| formula | space group | theory | result |
|---|---|---|---|
| Sc4AsS3 | Cmmm, no. 65 | r2SCAN meta-GGA | mean interband ε2 from 800 to 2500 nm 3.9 |
| Mg6AgIn5 | Cmmm | r2SCAN meta-GGA | shear modulus 18.9 GPa; Young's modulus 50.5 GPa; Poisson ratio 0.33; density 5.24 g/cm³; hydrostatic bulk modulus 50.6 GPa; universal anisotropy index 0.41 |
| silver copper chromium selenide AgCuCr4Se8 | F-43m, no. 216 | r2SCAN meta-GGA | nearest neighbours (Cu–Se) 2.41 Å; nearest neighbours (Cr–Se) 2.51 Å; nearest neighbours (Ag–Se) 2.52 Å |
| Fe2ScLaGe2C | Cm, no. 8 | r2SCAN meta-GGA | elastic constant (C11) 170 GPa; elastic constant (C12) 49.7 GPa; elastic constant (C13) 61.1 GPa; elastic constant (C22) 187 GPa; elastic constant (C23) 82.5 GPa; elastic constant (C33) 127 GPa |
| TiCe4O4S4 | C2/m, no. 12 | HSE06 hybrid DFT | computed least direct gap 0.75 eV |
| manganese phosphide Mn2P3 | C2/m, no. 12 | r2SCAN meta-GGA | largest spin moment within a sphere 2.33 μB |
| intermetallic Hf6CoIn2 | P-62m, no. 189 | r2SCAN meta-GGA | nearest neighbours (Hf–Co) 2.55 Å; nearest neighbours (Hf–In) 3.00 Å |
| strontium zirconium antimonide SrZrSb2 | R3m, no. 160 | r2SCAN+rVV10 | states at Fermi level with spin-orbit coupling 0.24 per eV per atom |
| Tl3Dy2AcTe6 | C2/m | r2SCAN+rVV10 | hole mass (at 6° from the normal to the ab plane) 0.19 m_e; hole mass (along b) 0.28 m_e; hole mass (at 6° from a) 0.29 m_e |
| Y5ScRh6 | Cmmm | r2SCAN meta-GGA | states at the Fermi level 0.40 per eV per atom |
| intermetallic SrCu4Zn9 | I4/mcm, no. 140 | r2SCAN meta-GGA | nearest neighbours (Cu–Zn) 2.48 Å; nearest neighbours (Zn–Zn) 2.53 Å; nearest neighbours (Sr–Zn) 3.43 Å |
| Ba3Cu4Al4 | I-43m | r2SCAN meta-GGA | mean Bader basin volume (Ba) 28.0 Å³; mean Bader basin volume (Cu) 27.1 Å³; mean Bader basin volume (Al) 16.3 Å³ |
| Ba2LaTe3 | P-3m1 | r2SCAN+rVV10 | shear modulus 22.2 GPa; Young's modulus 56.3 GPa; Poisson ratio 0.27; density 5.61 g/cm³; hydrostatic bulk modulus 40.6 GPa; universal anisotropy index 2.4 |
| thallium silver indium fluoride Tl2AgInF6 | Fm-3m, no. 225 | r2SCAN meta-GGA | mean electron mass 0.65 electron masses |
| intermetallic ZrRh6In5 | Cmmm, no. 65 | r2SCAN meta-GGA | nearest neighbours (Rh–In) 2.78 Å; nearest neighbours (Zr–Rh) 2.78 Å |
| Ca5As3H | P6_3/mcm, no. 193 | r2SCAN with spin–orbit coupling | valence spin splitting 0.00 meV; valence spin splitting coefficient α 0.00 eV Å; conduction spin splitting 0.00 meV; conduction spin splitting coefficient α 0.00 eV Å |